{"formula": "PtS", "sg": "P42/m", "case": "+1.5% biaxial strain in the (001) plane, other dimensions held", "xc": "LAK", "computed smallest direct gap [eV]": 0.490, "expt.": "unstrained PtS (P42/mmc): optical gap 0.8 eV (298 K)"}
{"formula": "trigonal Cd3 S4 Se2 Zn3", "sg": "#156", "xc": "PBEsol", "elastic constant C13 [GPa]": 43.65, "elastic constant C33 [GPa]": 117.4, "elastic constant C44 [GPa]": 18.47, "Poisson's ratio (Hill average)": 0.345, "longitudinal speed of sound in a polycrystal [km/s]": 4.348, "transverse speed of sound in a polycrystal [km/s]": 2.114}
{"formula": "hexagonal Mo2 Se3 Te1", "sg": "#187", "xc": "rVV10", "bulk modulus [GPa]": 47}
{"formula": "triclinic Br1 Cl5 In1 Li2 Rb1", "sg": "#1", "xc": "PBEsol", "mean electron mass [m_e]": 0.74}
{"formula": "trigonal Ge2 Se5 Sn4 Te1", "sg": "#156", "xc": "SCAN", "remark": "doubtful: it includes the strain energy of another functional's geometry", "energy of formation [eV/atom]": -0.3}
{"formula": "orthorhombic H4 K1 Na1 Rb2", "sg": "#65", "xc": "r²SCAN", "remark": "without LO-TO splitting", "top optical phonon [cm-1]": 855}
{"formula": "tetragonal Au1 Bi1 O8 W2", "sg": "#82", "xc": "PBEsol", "computed band gap [eV]": 1.6}
{"formula": "orthorhombic Ag3 S2 Se2 V1", "sg": "#35", "xc": "r²SCAN", "energy of formation [eV/atom]": -0.4}